## one Li atom on substrate-free monolayer 1H-TaS$_2$ with an isolated O_S point defect in the top S sublayer, at the transition state for passing through
rev-vdW-DF2 results
distance of closest approach between Li and Ta atoms: 2.48 Å
ΔE$_{def}$(sheet): 2.78 eV